Calculated properties

tantalum silicide (TaSi) (space group P2_13) was studied in DFT-LDA, where its calculated E_gap equals 0.00 eV.
the Ag-Ga compound Ag3Ga (space group Pm-3m) (+1.6% equibiaxial strain in (111)) was studied in r2SCAN meta-GGA, where its calculated E_gap equals 0.00 eV.
Within DD-r²SCANH, tin zirconium chloride (SnZrCl6) (space group R-3) (uniaxial strain ε = +0.8% along [0001]) is found to have a calculated E_gap of 4.09 eV.
scandium hafnium oxide (Sc2Hf2O7) (space group Fd-3m) was studied in HSE06 hybrid DFT, where its calculated E_gap equals 3.67 eV.
Within HSE06 hybrid DFT, yttrium zirconium nitride (Y3ZrN4) (space group Cmmm) is found to have a calculated E_gap of 0.00 eV.
Within MGGAC, AgInAt4 (space group I-4) is found to have a calculated E_gap of 2.27 eV.
Na2MoF5 (space group P4/mmm) was studied in r²SCAN+SOC (remark: not the ground state), where its calculated E_gap equals 1.41 eV.
Within PBEsol+SOC, elpasolite K2LiAlF6 is found to have a calculated E_gap of 7.78 eV.
Within DFT (PBEsol), potassium lutetium oxide (KLuO2) (space group P6_3/mmc) (strained +6.75% in shear between [1-100] and [11-20]) is found to have a calculated E_gap of 3.53 eV.
Within TASK, In4P3Sb (space group Amm2) is found to have a calculated E_gap of 0.48 eV.
Within HSE06 hybrid DFT, AgAl3P2Se2 (space group P-4m2) is found to have a calculated E_gap of 2.22 eV.
SbSeCl (space group P2_1/m) (lattice parameters set to AsSeCl values) was studied in HSE06+D3(BJ), where its calculated E_gap equals 1.38 eV.
L10 CoPt (space group P4/mmm) was studied in BEEF-vdW, where its calculated E_gap equals 0.00 eV. In the lab, CoPt (phase not stated) shows a band gap of 0 eV (metallic, no gap).
Within PBEsol+D3, calcium sulphate (space group I4_1/amd) is found to have a calculated E_gap of 5.94 eV.
Within HSE06 hybrid DFT, pyrite-type lead(IV) oxide is found to have a calculated E_gap of 0.00 eV. Experimentally, PbO2 (β, P42/mnm) has an optical gap of 1.7 eV.
ordered TaSe0.75S1.25 (space group Cm) was studied in DFT-LDA, where its calculated E_gap equals 0.00 eV.
Within DFT (PBEsol), lanthanum nickel oxide (LaNiO2) (space group P4/mmm) is found to have a calculated E_gap of 0.00 eV.
the Lu-Pd-In compound LuPd4In (space group F-43m) (lattice parameters set to LuCu4In values) was studied in HSE06 hybrid DFT, where its calculated E_gap equals 0.00 eV.
Within DFT (PBEsol), silver cadmium aluminum telluride (AgCd2AlTe4) (space group I-42m) is found to have a calculated E_gap of 0.86 eV.
the Au-Ag compound Au5Ag (space group P-62m) (strained +2.25% in shear between [0001] and [11-20]) was studied in DFT (PBEsol), where its calculated E_gap equals 0.00 eV.
the Ir-Rh-Ni compound IrRh5Ni3 (space group P31m) (lattice parameters set to Co5IrNi3 values) was studied in HSE06 hybrid DFT, where its calculated E_gap equals 0.00 eV.
potassium aluminum sulfide (KAlS2) (space group P-4m2) was studied in HSE06 hybrid DFT, where its calculated E_gap equals 2.99 eV.
Within r2SCAN meta-GGA, scandium tungsten oxide (Sc6WO12) (space group R-3) (strained +3.6% in shear between [1-100] and [0001]) is found to have a calculated E_gap of 3.59 eV.
GeZr2S3Se3 (space group P3m1) (-0.75% biaxial strain in the (10-10) plane) was studied in DFT-LDA, where its calculated E_gap equals 0.00 eV.